At the r2SCAN level, BiPtMg (space group F-43m) shows a structural energy difference, PbFCl prototype minus this structure of 139 meV per atom.
According to r2SCAN, IrZrSb (space group F-43m) has a structural energy difference, PbFCl prototype minus this structure of 400 meV per atom.
At the r2SCAN level, half-Heusler RuNbSb (space group F-43m) shows a structural energy difference, PbFCl prototype minus this structure of 306 meV per atom.